[MACE-MPA-0 (machine-learned potential)] Be3HgS3Te (R3m): average volume per atom = 19.3 Å³ per atom